Simulation summary

| crystal | symmetry | case | method | remark | result |
|---|---|---|---|---|---|
| non-crystalline Ga-Zn oxide of metal composition Ga:Zn = 5:1 | - | Ga atom (neighbours O at 1.92, 1.94, 1.96, 2.01 and 2.02 Å; nearest metal Ga at 3.00 Å; 3.81 Å from the defect) at an O vacancy (charge +1; the missing O was bonded to 2 Ga and 1 Zn; nearest metals Ga at 1.6 Å, Ga at 1.7 Å, Zn at 2.2 Å, Ga at 2.9 Å and Ga at 3.2 Å) | HSE06 on r2SCAN geometries | not checked against measurements; a learned potential made the glass; this method's Ga and In couplings were 30 to 70% too small in two measured radicals; the isotropic part lacks core polarization; this form is never the stable one in HSE06 | isotropic ⁶⁹Ga hyperfine coupling 62.7 MHz; principal ⁶⁹Ga hyperfine value (smallest in size) 59.7 MHz; principal ⁶⁹Ga hyperfine value (middle in size) 60.5 MHz; principal ⁶⁹Ga hyperfine value (largest in size) 67.9 MHz |
| non-crystalline In-Zn oxide of metal composition In:Zn = 1:5 | - | O atom (of a hydroxyl; neighbours Zn at 2.07 Å (which has 4 O), Zn at 2.08 Å (4 O), In at 2.30 Å (5 O); H at 0.973 Å; 0.97 Å from the defect) at an O vacancy holding two H (charge +2; as one H on metal and a hydroxyl; the missing O was bonded to 3 In; nearest metals In at 2.1 Å, In at 2.2 Å, In at 2.9 Å, Zn at 3.5 Å and In at 3.6 Å) | LAK ΔSCF on r2SCAN geometries | a learned potential made the glass; without the cell's charged background, about 0.2 eV higher per unit of positive charge | core-level O 1s binding-energy shift (relative to its element's mean in the defect-free film) 1.93 eV |
| loss of one H atom from adsorbed NH3 to the Mo(110) surface, leaving NH2* and H*, at a CH2CHCH2 precoverage of 2.7 per nm² | - | slab area 1.12 × 10⁻¹⁴ cm² per cell | harmonic transition-state theory on RPBE//rev-vdW-DF2 | the barrier may be too high, as the path starts above the reactants' lowest state; any barrier to entering the layer is left out | log10 of the reaction probability per collision from the gas (300 °C, if the layer doesn't block it) -8.4 |
| the gas-phase protolysis In(CH3)3 + HCl → In(CH3)2Cl + CH4 | - | - | ωB97X-D3(BJ) | - | In-C distance (reacting bond in the first reactant) 2.15 Å; In-C Mayer bond order (reacting bond in the first reactant) 1.03; Hirshfeld charge on the In in the first reactant 0.60 e; H-Cl distance (reacting bond in the second reactant) 1.28 Å; H-Cl Mayer bond order (reacting bond in the second reactant) 0.99 |
| bimolecular gas-phase exchange TaF5 + Al(C2H5)3 → Ta(C2H5)F4 + Al(C2H5)2F | - | - | PBE0-D3(BJ)//ωB97X-D3(BJ) | not checked against measurements | reaction enthalpy at 298 K -42.3 kJ/mol |
| the reaction CH2CHCHC* → CHCHCHC* + H* on Rh(111) | - | - | harmonic transition-state theory on optB88-vdW//rev-vdW-DF2 | the same calculation in rev-vdW-DF2 missed its lab check on barriers | log10 of the forward rate constant in s⁻¹ (200 °C) 6.5; log10 of the forward rate constant in s⁻¹ (300 °C) 7.6; log10 of the forward rate constant in s⁻¹ (400 °C) 8.4; log10 of the backward rate constant in s⁻¹ (300 °C, per site at unit coverages) 7.5 |
| YCuSi | P63/mmc, hexagonal | after r2SCAN structural relaxation | r²SCAN | - | product ρλ of resistivity and mean free path (constant mean free path, along a) 24.6 ×10⁻¹⁶ Ω m²; product ρλ of resistivity and mean free path (constant mean free path, along c) 32.6 ×10⁻¹⁶ Ω m²; product ρλ of resistivity and mean free path (constant mean free path, from the conductivity's mean over directions) 26.8 ×10⁻¹⁶ Ω m² |
| Langmuir–Hinshelwood reaction Si2H6* + F* → SiH3SiH2* + HF* on the Si termination of PtSi(011) (axis convention b < a < c) | - | - | optB88-vdW//rev-vdW-DF2 | not checked against measurements | reaction energy (each species adsorbed separately) 0.90 eV |